DFT results

InGaZnO4 (P2/m), Li on Zn's site next to Sn on In's site, Ga and Zn ordered in rows, charge 0, on the In site with 6 O at 2.17 to 2.23 Å, atom: Li with 5 O at 1.96 to 2.42 Å, part of the defect by HSE06 ΔSCF on r²SCAN geometries (remark: such values missed their lab check, which had only other elements) => Li 1s binding energy minus that of lithium substituting for zinc in charge state -1 0.35 eV